First-principles data

According to LDA+U, TlCrO₂Cl₂ [Pmm2] has a largest on-site spin moment of 2.955 μ_B.
At the r2SCAN level, Se on the I site in Rb₂MgCl₂I₂ [I4/mmm] (1 in 10) (remark: doubtful) shows a largest on-site spin moment of 0.621 μ_B.
At the r2SCAN level, the (001) surface of α-TeVO4 [P21/c] (12.1 Å film) shows a largest on-site spin moment of 0.847 μ_B.
According to r2SCAN, an atomically thin sheet of VPtSe₃Te has a largest on-site spin moment of 1.299 μ_B.